Simulation summary

r²SCAN run on CuCr4GeS8 [F-43m] finished: elastic stiffness C11 = 130 GPa, elastic stiffness C12 = 62.3 GPa, elastic stiffness C44 = 37.6 GPa
r²SCAN run on BiPd6Nb [P4/mmm] finished: elastic stiffness C11 = 224 GPa, elastic stiffness C12 = 142 GPa, elastic stiffness C13 = 128 GPa, elastic stiffness C33 = 203 GPa, elastic stiffness C44 = 34.6 GPa, elastic stiffness C66 = 87.3 GPa
r²SCAN run on Ga4Ru5Fe [P4/mmm] finished: elastic stiffness C11 = 330 GPa, elastic stiffness C12 = 178 GPa, elastic stiffness C13 = 177 GPa, elastic stiffness C33 = 333 GPa, elastic stiffness C44 = 132 GPa, elastic stiffness C66 = 134 GPa
r2SCAN+rVV10 run on C4H14O6P2Sn [P2_1/c] finished: elastic stiffness C46 = 3.5 GPa
r²SCAN run on ZnPt4Y2Ge3 [P-4m2] (remark: elastically unstable) finished: elastic stiffness C11 = 187 GPa, elastic stiffness C12 = 96.1 GPa, elastic stiffness C13 = 140 GPa, elastic stiffness C33 = 200 GPa, elastic stiffness C44 = 43.4 GPa, elastic stiffness C66 = -3.0 GPa
r²SCAN run on Sn2Pd3Sb [Cmcm] finished: elastic stiffness C11 = 145 GPa, elastic stiffness C12 = 105 GPa, elastic stiffness C13 = 103 GPa, elastic stiffness C22 = 143 GPa, elastic stiffness C23 = 104 GPa, elastic stiffness C33 = 146 GPa
r²SCAN run on PdMg3Y [P2_1/m] finished: elastic stiffness C44 = 10.4 GPa, elastic stiffness C55 = 17.2 GPa, elastic stiffness C66 = 28.6 GPa, elastic stiffness C15 = 8.2 GPa, elastic stiffness C25 = -2.6 GPa, elastic stiffness C35 = -8.2 GPa
r²SCAN run on In5CuNiLa [Imm2] finished: elastic stiffness C44 = 31.1 GPa, elastic stiffness C55 = 31.2 GPa, elastic stiffness C66 = 44.4 GPa
r²SCAN run on IrCo2Ti [P4/mmm] finished: elastic stiffness C11 = 291 GPa, elastic stiffness C12 = 230 GPa, elastic stiffness C13 = 161 GPa, elastic stiffness C33 = 262 GPa, elastic stiffness C44 = 150 GPa, elastic stiffness C66 = 148 GPa
r²SCAN run on MoV7 [R-3m] finished: elastic stiffness C11 = 206 GPa, elastic stiffness C12 = 148 GPa, elastic stiffness C13 = 141 GPa, elastic stiffness C33 = 218 GPa, elastic stiffness C44 = 56.8 GPa, elastic stiffness C14 = 30.8 GPa
r2SCAN+U run on CsK2Mn3(P2O7)2Cl [P2/c] finished: elastic stiffness C46 = -2.7 GPa
r²SCAN run on NiCo5 [Amm2] finished: elastic stiffness C44 = 55.3 GPa, elastic stiffness C55 = 97.3 GPa, elastic stiffness C66 = 92.0 GPa
r²SCAN run on Pd8Cu2Bi [C2/m] finished: elastic stiffness C44 = 60.3 GPa, elastic stiffness C55 = 24.9 GPa, elastic stiffness C66 = 58.9 GPa, elastic stiffness C15 = -19.9 GPa, elastic stiffness C25 = -2.9 GPa, elastic stiffness C35 = 16.4 GPa
r2SCAN+rVV10 run on C28H28CoN2O12 [P-1] finished: elastic stiffness C11 = 25.9 GPa, elastic stiffness C12 = 16.8 GPa, elastic stiffness C13 = 16.9 GPa, elastic stiffness C22 = 46.1 GPa, elastic stiffness C23 = 30.0 GPa, elastic stiffness C33 = 55.3 GPa
r²SCAN run on Al2Ga3Ca2 [C2/m] finished: elastic stiffness C11 = 90.0 GPa, elastic stiffness C12 = 39.2 GPa, elastic stiffness C13 = 27.2 GPa, elastic stiffness C22 = 111 GPa, elastic stiffness C23 = 28.4 GPa, elastic stiffness C33 = 103 GPa
r2SCAN+rVV10 run on C10H8ClMnN3O2 [P-1] finished: elastic stiffness C11 = 22.9 GPa, elastic stiffness C12 = 8.6 GPa, elastic stiffness C13 = 5.1 GPa, elastic stiffness C22 = 17.4 GPa, elastic stiffness C23 = 4.9 GPa, elastic stiffness C33 = 30.4 GPa
r2SCAN+U run on Fe5Li5Si7O24 [P1] finished: elastic stiffness C24 = 2.7 GPa, elastic stiffness C25 = 1.7 GPa, elastic stiffness C26 = 2.4 GPa, elastic stiffness C34 = 0.4 GPa, elastic stiffness C35 = -1.9 GPa, elastic stiffness C36 = 1.0 GPa
r2SCAN+U+rVV10 run on FeCl3 [P312] finished: elastic stiffness C11 = 59.2 GPa, elastic stiffness C12 = 18.6 GPa, elastic stiffness C13 = 3.9 GPa, elastic stiffness C33 = 26.3 GPa, elastic stiffness C44 = 4.8 GPa, elastic stiffness C15 = 0.7 GPa
r²SCAN run on MnMoP [Pnma] finished: elastic stiffness C11 = 343 GPa, elastic stiffness C12 = 192 GPa, elastic stiffness C13 = 99.1 GPa, elastic stiffness C22 = 315 GPa, elastic stiffness C23 = 134 GPa, elastic stiffness C33 = 307 GPa
r²SCAN run on PtPdRhSc [Pmmm] finished: elastic stiffness C11 = 268 GPa, elastic stiffness C12 = 148 GPa, elastic stiffness C13 = 159 GPa, elastic stiffness C22 = 269 GPa, elastic stiffness C23 = 158 GPa, elastic stiffness C33 = 272 GPa
r²SCAN run on Al3InLa [Imma] finished: elastic stiffness C11 = 108 GPa, elastic stiffness C12 = 44.9 GPa, elastic stiffness C13 = 46.9 GPa, elastic stiffness C22 = 112 GPa, elastic stiffness C23 = 34.4 GPa, elastic stiffness C33 = 129 GPa
r2SCAN+U run on MgV3O6 [P1] finished: elastic stiffness C45 = -8.4 GPa, elastic stiffness C46 = 8.0 GPa, elastic stiffness C56 = 8.5 GPa
r²SCAN run on Ba6AgZn5 [Cmmm] finished: elastic stiffness C11 = 44.0 GPa, elastic stiffness C12 = 11.0 GPa, elastic stiffness C13 = 15.5 GPa, elastic stiffness C22 = 43.3 GPa, elastic stiffness C23 = 15.4 GPa, elastic stiffness C33 = 38.0 GPa
r2SCAN+rVV10 run on NbS2Cl2 [C2/m] finished: elastic stiffness C46 = -0.5 GPa
r²SCAN run on VCoPd [C2/m] finished: elastic stiffness C44 = 112 GPa, elastic stiffness C55 = 73.0 GPa, elastic stiffness C66 = 98.1 GPa, elastic stiffness C15 = -14.1 GPa, elastic stiffness C25 = -8.4 GPa, elastic stiffness C35 = 19.6 GPa
r²SCAN run on MgPt2Au [P4/mmm] finished: elastic stiffness C11 = 230 GPa, elastic stiffness C12 = 157 GPa, elastic stiffness C13 = 145 GPa, elastic stiffness C33 = 233 GPa, elastic stiffness C44 = 79.0 GPa, elastic stiffness C66 = 96.4 GPa
r2SCAN+U run on ZnCr3(SO4)6 [R3] finished: elastic stiffness C15 = 0.0 GPa
r²SCAN run on Ti4O [Pmmm] finished: elastic stiffness C11 = 246 GPa, elastic stiffness C12 = 55.7 GPa, elastic stiffness C13 = 83.0 GPa, elastic stiffness C22 = 321 GPa, elastic stiffness C23 = 80.3 GPa, elastic stiffness C33 = 311 GPa
r²SCAN run on In2Ti5 [C2/m] finished: elastic stiffness C11 = 178 GPa, elastic stiffness C12 = 80.7 GPa, elastic stiffness C13 = 59.2 GPa, elastic stiffness C22 = 122 GPa, elastic stiffness C23 = 98.4 GPa, elastic stiffness C33 = 151 GPa
r²SCAN run on Zn2Pt2Sr [I4/mmm] finished: elastic stiffness C11 = 132 GPa, elastic stiffness C12 = 64.8 GPa, elastic stiffness C13 = 94.5 GPa, elastic stiffness C33 = 144 GPa, elastic stiffness C44 = 34.9 GPa, elastic stiffness C66 = 23.7 GPa
r2SCAN+rVV10 run on C2H8Co3O10S2 [P21/c] finished: elastic stiffness C44 = 30.7 GPa, elastic stiffness C55 = 40.0 GPa, elastic stiffness C66 = 21.6 GPa, elastic stiffness C15 = 20.1 GPa, elastic stiffness C25 = 5.4 GPa, elastic stiffness C35 = 22.1 GPa
r²SCAN run on Ga2SrBa2O6 [I4/mmm] finished: elastic stiffness C11 = 180 GPa, elastic stiffness C12 = 131 GPa, elastic stiffness C13 = 56.9 GPa, elastic stiffness C33 = 178 GPa, elastic stiffness C44 = 46.0 GPa, elastic stiffness C66 = 117 GPa